Calculated properties

reaction Si₃H₈* → SiH₃SiH₂SiH₂* + H* on Ru/Si-terminated CsCl-type RuSi(110) precovered with 14.4 Si per nm², supercell area of 0.97 nm² by r2SCAN+rVV10//rev-vdW-DF2 (remark: the same calculation in rev-vdW-DF2 missed its lab check on clean surfaces' barriers) -> ETS − EIS, with the adsorbed reactant as initial state 0.78 eV, transition-state energy relative to the gas-phase reactant 0.26 eV
the gas-phase ligand exchange Ti(CH3)Cl3 + SiH3N(CH3)2 → Ti(N(CH3)2)Cl3 + SiH3CH3 by ωB97M-V//ωB97X-D3(BJ) -> Eckart κ(T) for the highest transition state at T = 100 °C 1.1, Eckart κ(T) for the highest transition state at T = 200 °C 1, Eckart κ(T) for the highest transition state at T = 300 °C 1, Eckart κ(T) for the highest transition state at T = 400 °C 1
otherwise clean Ge(001)-2×1, reaction Al(CH3)2* → AlCH3* + CH3* (decomposition of an adsorbed fragment; the group's CH3 moves to a surface Ge atom that is three or more bonds from its site, and its Al atom bonds to a surface Ge atom that is two bonds from its site) at the two atoms of one dimer (Ge-Al(CH3)2 and Ge-CH3), 2.56 nm² cell by RPBE//r2SCAN+rVV10 (remark: r2SCAN+rVV10 missed its lab check on barriers; a state with two lone dangling bonds may have a lower, spin-polarized form) -> activation energy Ea 0.69 eV, activation energy of the reverse reaction 0.48 eV
C on O's site with added H near the interface of amorphous Al2O3 on β-Ga2O3(-201), 0.8 Å into β-Ga₂O₃ from interface 1 by TASK (remark: one site in one model; one charge is only metastable; the passivant doesn't stay bonded at the defect; the defect moves or rebonds away from this site; includes a wider rearrangement of the stack; an unsure charge correction; the same calculation in HSE06 missed its lab check) -> thermodynamic transition level ε(+6/+5) relative to the β-Ga₂O₃ VBM -0.12 eV
corundum-type Ga₂O₃, O-site As (AsO), 1×10²⁰ cm⁻³ defects in the +5 charge state, As displaced on relaxation into an interstitial–vacancy-like pair, without phonon–carrier scattering by HSE06 (partly with r2SCAN force constants) + T-matrix and Boltzmann transport (remark: the same calculation in r2SCAN missed its lab check on dopants that give free carriers; the defect's scattering is probably a little low; rough, as a distortion around the defect is nearly unstable) -> mean phonon-defect scattering rate at 1.5 THz (force-constant perturbation only) 150 ns⁻¹, mean phonon-defect scattering rate at 2 THz (force-constant perturbation only) 200 ns⁻¹, mean phonon-defect scattering rate at 3 THz (force-constant perturbation only) 350 ns⁻¹, mean phonon-defect scattering rate at 4 THz (force-constant perturbation only) 260 ns⁻¹, mean phonon-defect scattering rate at 6 THz (force-constant perturbation only) 270 ns⁻¹, mean phonon-defect scattering rate at 8 THz (force-constant perturbation only) 280 ns⁻¹
a-Si:H with C_H = 10 at.% (simulation cell: H₁₂Si₁₀₈), reaction Si-H + HCl → Si-Cl + H2 of one molecule with one Si-H bond, at one 1.49 Å bond picked for a low transition state, with the attacked Si bonded to H at 1.49, Si at 2.40, Si at 2.44 and Si at 2.47 Å, and the leaving H to 1 Si, with the molecule beside it, before it reacts by r2SCAN+rVV10 (remark: a learned potential made the glass) -> distance between the attacked Si and the leaving H 1.51 Å, r(Si_attacked–Cl_molecule) 3.92 Å, interatomic distance between the reacting molecule's Cl and the migrating H 1.30 Å, H–H distance between the leaving and transferred atoms 1.58 Å
amorphous phase of In-Ga-Zn-O with 2:3:1 cation stoichiometry, O atom (bonded to 3 Ga at 1.87 to 1.91 Å), defect-free, melt-quenched sample 5 by HSE06 on r2SCAN geometries (remark: such values missed their lab check; a learned potential made the glass) -> ¹⁷O C_Q 5.97 MHz
diamond (C), substitutional Mg complexed with substitutional Si (MgC–SiC), charge -1, spin 1/2, about Cs symmetry, nucleus: C with 4 C at 1.55 to 1.58 Å, 2.56 Å from the atom with the most spin, mean of 2 alike by r2SCAN on HSE06 geometries (remark: in a test radical the isotropic part was over 25% off the all-electron value) -> ¹³C Fermi contact term a 18.5 MHz, ¹³C anisotropic hyperfine parameter b (A∥ = a + 2b) 1.56 MHz
gaseous Hf(NEtMe), name: (ethylmethylamido)hafnium by G0W0@ωB97X-D3(BJ)//ωB97X-D3(BJ) (remark: not checked against measurements) -> BE of occupied level 7 (levels counted from the highest, degeneracies grouped) 13.2 eV, BE of occupied level 8 (levels counted from the highest, degeneracies grouped) 14.0 eV, BE of occupied level 9 (levels counted from the highest, degeneracies grouped) 14.2 eV, BE of occupied level 10 (levels counted from the highest, degeneracies grouped) 14.9 eV, BE of occupied level 11 (levels counted from the highest, degeneracies grouped) 15.8 eV, BE of occupied level 12 (levels counted from the highest, degeneracies grouped) 16.2 eV
polar orthorhombic (Pca21) ZrO2 with Sr on 6.25% of the cation sites and Nb on 12.5% of the cation sites, stress-free, one quasi-random Zr26Nb4Sr2O64 cell, uniform polarization reversal with oxygen crossing the cation planes, through Pbcm by DFT (PBEsol) (remark: the same calculation in r2SCAN+rVV10 missed its lab check; real films switch at far lower fields) -> intrinsic Ec from the steepest slope of the path (forward) 13.1 MV/cm, intrinsic Ec from the steepest slope of the path (backward) 15.6 MV/cm
short-circuited Ru(0001)/HfO₂(111)/Ru(0001) capacitor with a polar Pca2_1 film, 6 cation planes thick, hcp Ru strained to fit the film, abrupt single-domain model, polarization counted from cubic fluorite, with 1/2 O removed and 1/2 F added for each outermost cation at its top interface, polarized toward the top interface by r2SCAN+rVV10 (remark: the same calculation in HSE06 missed its lab check) -> electron injection barrier at the electrode from which the polarization points away 2.08 eV, conduction-band offset from the electrode Fermi level (P toward the interface) 2.21 eV, hole barrier height for polarization directed away from the interface 2.84 eV, p-type Schottky barrier with polarisation pointing towards the interface 2.71 eV
clean (110)-oriented InP surface, reaction Ga(C2H5)3(g) → Ga(C2H5)2* + C2H5* (dissociative adsorption; Ga(C2H5)2 goes to the P atom and C2H5 to the In atom) at two bonded surface atoms (bare In and bare P), cell area 1.47 nm² by r2SCAN+rVV10 (remark: so low a frequency is only rough) -> lower bound for the imaginary frequency ν‡ at the saddle point 49 cm^-1
the gas-phase abstraction NiCl2 + SiCl3 → NiCl + SiCl4 by ωB97X-D3(BJ) -> partial atomic charge (Hirshfeld) on Ni in product 1 0.33 e, r(Si–Cl) for the bond formed in the second product 2.02 Å, Mayer's bond order for the new silicon-chlorine bond in the second-listed product 1.25, Hirshfeld charge of the silicon atom in the second product 0.34 e
α-quartz GeO2 [P3121], Y on Ge's site, charge 0, spin 1/2, about C1 symmetry, nucleus: Ge with 4 O at 1.74 Å, 3.69 Å from the atom with the most spin by hybrid DFT (HSE06) (remark: a lower, rearranged state exists; the sign means little, as η is near 1) -> ⁷³Ge quadrupolar coupling constant 10.9 MHz, EFG asymmetry parameter η 0.95
HF dissociation (HF* → F* + H*) on Al₃Ta(110), Al terminated, at a F precoverage of 17.2 per nm², supercell area of 1.4 nm² by harmonic transition-state theory on rev-vdW-DF2 (remark: this method missed its lab check on clean surfaces' barriers; the surface itself rearranges; the layer rearranges into a lower form than its reference; the layer has a lower arrangement that the search missed; counts from the reactant's rearranged layer; the top may be too high, as its layer is in a higher form than the reactant's; may include a further rebuilding of the surface; the layer is metastable) -> log10(kf/s⁻¹) at 200 °C -0.3, log10(kf/s⁻¹) at 300 °C 2.0, log10(kf/s⁻¹) at 400 °C 3.7, 300 °C reverse rate constant per site at unit coverages, log10(k/s⁻¹) -6.9
ligand-exchange pathway from ReCl₅ + Zn(C₂H₅)₂ to Re(C₂H₅)Cl₄ + Zn(C₂H₅)Cl in the gas phase by transition-state theory with Eckart tunneling on PW6B95-D3(BJ)//ωB97X-D3(BJ) (ωB97X-V for some structures) (remark: not checked against measurements; overstated, as the saddle lies below the reactants; strong spin-orbit coupling is left out) -> log10 rate constant (cm3 molecule-1 s-1, 100 °C, high-P limit) -12.5, log10 rate constant (cm3 molecule-1 s-1, 200 °C, high-P limit) -13.2, log10 rate constant (cm3 molecule-1 s-1, 300 °C, high-P limit) -13.6, log10 rate constant (cm3 molecule-1 s-1, 400 °C, high-P limit) -13.8
otherwise H-covered Si(110), band of the wag of SiH2 bonded to Ge and Si (one mode per cell) at the reacting site after the step Si2H6(g) → Si2H5* + H* (at two bonded surface atoms (bare Si and bare Ge)), 1.3 nm² cell by rev-vdW-DF2 (remark: the product may have lower forms) -> harmonic normal-mode frequency 698 cm^-1
o-HfO₂ [Pca2₁, no. 29], O-site N complexed with Hf-site Sr (NO–SrHf), charge 0, spin 1/2, on the O site with 3 Hf at a mean 2.10 Å, about C1 symmetry, nucleus: O with 3 Hf at 2.06 to 2.15 Å, 2.65 Å from the atom with the most spin by PBEsol on HSE06 geometries (remark: the electron may be partly the host's own) -> ¹⁷O A_iso -10.8 MHz, A_dip(¹⁷O) (A∥ = A_iso + 2A_dip) -6.88 MHz, ¹⁷O quadrupolar coupling constant CQ 2.15 MHz, integrated spin magnetization in the atom's Voronoi volume 0.043 electrons
NiAl [Pm3̄m, no. 221], vacancy-assisted K migration, substitutional on the Ni site, paired with a Ni vacancy, chemical potentials limited by the elemental phases or spontaneous vacancy formation, competing compounds neglected by RPBE on r2SCAN geometries (remark: the same calculation in r2SCAN missed its lab check; may not be converged with the cell's size; an upper bound; diffusion in real samples may be far faster) -> Ea for diffusion, equilibrium cv, Ni-rich 3.24 eV, Ea for diffusion, equilibrium cv, Al-rich 2.20 eV
aqueous SiF₃-OSi(OH)₃ + F⁻ reaction (Si–O cleavage, SiO₂ cluster model), 2 extra explicit H2O, [etchant] = 1 M, associative pathway by PBE0-D3(BJ)/SMD//B3LYP-D4 (remark: this method missed its lab check) -> product-complex free energy at 25 °C, referenced to the free reactants -44.0 kJ mol⁻¹
amorphous phase of In-Ga-Zn-O with 1:3:2 cation stoichiometry, Ga atom (neighbours O at 1.80, 1.85, 1.85 and 1.91 Å; nearest metal Zn at 2.85 Å; 2.08 Å from the defect) at an O vacancy (charge +2; the missing O was bonded to 3 Ga and 1 Zn; nearest metals Ga at 2.1 Å, Ga at 2.3 Å, Ga at 2.3 Å, Zn at 2.4 Å and Ga at 3.0 Å) by DFT (r2SCAN) (remark: not checked against measurements; a learned potential made the glass; without the cell's charged background, about 0.2 eV higher per unit of positive charge; with the core hole its sign may differ) -> Ga 1s binding energy shift in the initial-state approximation, relative to the Ga mean in the pristine film 0.77 eV, initial-state gallium 1s core-electron binding energy minus that of the same atom without the defect 0.70 eV
Sb₂Te₃ [R3̄m, no. 166], tetradymite structure, sheared along [21̄1̄0] on (0001), remaining stresses zero by r2SCAN+rVV10 -> gap between the layers (at 0% shear strain) 2.976 Å, gap between the layers (at 1.4% shear strain) 2.979 Å, gap between the layers (at 2.4% shear strain) 2.997 Å, gap between the layers (at 3% shear strain) 3.012 Å, gap between the layers (at 3.5% shear strain) 3.020 Å, gap between the layers (at 4.4% shear strain) 3.048 Å
loss of adsorbed cyclo[CH₂CH₂CHCHCH₂CHCHCH] from adsorbed Ir(cyclo[CH₂CH₂CHCHCH₂CHCHCH])(MeCp), leaving adsorbed Ir(MeCp), on Ir(100) by optB88-vdW//rev-vdW-DF2 (remark: this method puts whole depositions too far uphill; an adsorbate's ring lies on the surface, and has nearly left its metal; close to its periodic image, so may depend on the cell's size) -> ΔE of reaction with adsorbates at infinite separation -0.97 eV
MgZnO2 [Pmc21], Rh on Zn's site, an ordered alloy by DFT (r2SCAN) -> shortest Rh–O separation, defect charge +3 1.85 Å, Rh off-site displacement, q = +3 0.30 Å, shortest Rh–O separation, defect charge +2 1.94 Å, Rh off-site displacement, q = +2 0.32 Å, shortest Rh–O separation, defect charge +1 2.05 Å, Rh off-site displacement, q = +1 0.29 Å
Si(OEt)4 adsorbed on Si0.5Ge0.5(100), with OH on each dimer's Si and H on its Ge, on alternate sides of the row, intact molecule, surface coverage 0.82 nm^-2 by r2SCAN+rVV10 (remark: not checked against measurements; one random arrangement of the alloy) -> Ead (negative values indicate attraction to the surface) -1.04 eV
the reaction H2O* → OH* + H* on Si-terminated IrSi(011) (axes b < a < c) precovered with 5.1 OH per nm², 1.57 nm² cell by rev-vdW-DF2 (remark: not checked against measurements; the layer rearranges into a higher form than its reference, and a lower one may exist) -> ΔE of reaction with adsorbates at infinite separation 0.06 eV
rearranged hydroxyl-terminated (OH) hexagonal La₂O₃(0001) slab after HCl adsorption at 5.0 molecules nm⁻², 1.20 nm² supercell by r2SCAN+rVV10 (remark: a rebuilt layer, which a real surface needn't reach; from a provisional projection) -> arithmetic mean of the Cl-La ICOHP over added Cl atoms bonded to 3 La -2.06 eV, mean chlorine–lanthanum bond order (ICOBI) for added chlorine bound to 3 La 0.32
amorphous Si2N2O with 1.7 NH2, 3.4 OH and 3.4 NH per nm², etch step (*N)(*O)2Si(NH2) + HF(g) + H2O(g) → (*N)(*O)SiF(NH2) + *OH + H2O(g) (HF breaking the Si-O back bond, with H2O as the proton's relay), at the Si that starts bonded to O at 1.63, O at 1.64, N at 1.71 and N at 1.72 Å, whose 1.63 Å bond breaks, 1.18 nm² cell by transition-state theory on HSE06-D3(BJ)//r2SCAN+rVV10 (remark: r2SCAN+rVV10 missed its lab check on barriers; a higher saddle may lie on the way; a lower path may exist; its edge-sharing tetrahedra may be unusually reactive; one patch of a glass that a learned potential made; one site of one small amorphous model; the products lie above the transition state; the surface is metastable, as it has a lower form) -> base-10 logarithm of the first-order rate constant in s⁻¹ for reaction of the adsorbed reactant at 25 °C -8.3, base-10 logarithm of the first-order rate constant in s⁻¹ for reaction of the adsorbed reactant at 250 °C 0.4, base-10 logarithm of the first-order rate constant in s⁻¹ for reaction of the adsorbed reactant at 600 °C 5.0
reaction Co(iPr-amd)2* → Co(CH3CH(CH3)NC(CH3)NC(CH3)CH3)(iPr-amd)* + H* on Co/Si-terminated CoSi(100) precovered with 3.8 I per nm², 1.56 nm² cell, iPr-amd: N,N'-diisopropylacetamidinate by harmonic transition-state theory on RPBE//rev-vdW-DF2 (remark: the program warned about an electronic state; the search may have missed a lower arrangement of the layer; any barrier to entering the layer is left out; may be too fast, as any rise to the separated fragments isn't counted; may be bound too weakly, as this method favours another spin) -> decadic logarithm of the reactive sticking coefficient at 300 °C in the absence of blocking by the layer -27.0
α-cristobalite SiO₂(101) surface with 4.9 single silanol groups/nm², reaction O-Zr(C5H5)(NMe2)2* + H2 → O-ZrH(C5H5)(NMe2)* + HNMe2 (co-reactant's ligand exchange; following O-H* + ZrCp(NMe2)3 → O-Zr(C5H5)(NMe2)2* + HNMe2; the grafted Zr is bonded to one O of the surface), cell area 1.63 nm² by transition-state theory on HSE06-D3(BJ)//r2SCAN+rVV10 (remark: r2SCAN+rVV10 missed its lab check on barriers) -> base-10 logarithm of the forward reaction rate (s⁻¹ per vacant site) for the gaseous reactant at 1 Torr and 100 °C -8.5, base-10 logarithm of the forward reaction rate (s⁻¹ per vacant site) for the gaseous reactant at 1 Torr and 200 °C -5.8, base-10 logarithm of the forward reaction rate (s⁻¹ per vacant site) for the gaseous reactant at 1 Torr and 300 °C -4.0, base-10 logarithm of the forward reaction rate (s⁻¹ per vacant site) for the gaseous reactant at 1 Torr and 400 °C -2.7
In-Ga-O in the amorphous phase (In:Ga at. ratio 1:1), O atom (bonded to 2 In and 1 Ga; 3.63 Å from the defect) at interstitial H (charge -1; as a hydroxyl; nearest metals In at 2.5 Å, In at 2.5 Å, In at 2.6 Å, In at 2.8 Å and Ga at 3.0 Å) by DFT (r2SCAN) (remark: such values missed their lab check; a learned potential made the glass; metals trap two of the electrons, and in HSE06 such forms are almost never as stable as charge +1; includes a lasting rearrangement of the glass; the sign means little, as η is near 1) -> ¹⁷O C_Q 4.62 MHz, EFG asymmetry parameter η 0.96
amorphous phase of In-Ga-Zn-O with 10:1:1 cation stoichiometry, In atom (neighbours O at 2.08, 2.14, 2.24 and 2.28 Å; H at 1.87 Å; nearest metal In at 3.12 Å; 1.87 Å from the defect) at an O vacancy holding one H (charge +1; as H on metal; the missing O was bonded to 3 In and 1 Zn; nearest metals In at 2.2 Å, In at 2.3 Å, Zn at 2.7 Å, In at 2.7 Å and Zn at 3.6 Å) by r2SCAN ΔSCF (remark: not checked against measurements; a learned potential made the glass; without the cell's charged background, about 0.2 eV higher per unit of positive charge) -> In 3d core-level shift (CLS) from the mean In binding energy in the pristine film 0.56 eV